Computed values

According to DFT (r2SCAN), BaMnP2Ru (P4/mmm) has a formation energy of -1.06 eV/atom.

At the DFT (r2SCAN) level, AcP2Th2 (I41/amd) shows a magnetic moment of 0.00 μB/atom.

As measured, FeS (hexagonal) has an ordered moment of 4 μB (for Fe, neutron diffraction). According to r²SCAN+rVV10, FeS (I-4m2) has a largest atomic moment of 3.08 μB, a magnetisation of 0.00 T and a lead of parallel spins over the best other order of -265 meV per magnetic atom.

According to r²SCAN+U, CoMgMnO4 (Imma) has a density of 4.60 g/cm³ and an energy above competing phases of 37 meV/atom.

According to hybrid DFT (HSE06), BaHfF6 (barium hexafluorohafnate) (Cmme) has a formation energy of -4.04 eV/atom.

At the r²SCAN+U level, CoCuO7P2 (P1) shows a density of 4.08 g/cm³.

According to r²SCAN+rVV10, Cs2CuO2 (Ibam) has a density of 5.45 g/cm³, an energy above competing phases of 157 meV/atom and a cohesive energy of 3.34 eV/atom.

According to DFT (LDA), rock-salt NaCl (Fm-3m) has a magnetic moment of 0.00 μB/atom.

At the r²SCAN+U level, Li2CoFe3O8 (P-1) shows a magnetic moment of 0.36 μB/atom.

According to hybrid DFT (HSE06), S2Se4Zr3 (C2/m) has a calculated least direct gap of 1.96 eV.

According to hybrid DFT (HSE06), F2Hg3 (Pa-3) has a calculated band gap of 2.39 eV.

According to hybrid DFT (HSE06), AgBr6KPd (R3) has a calculated least direct gap of 1.58 eV.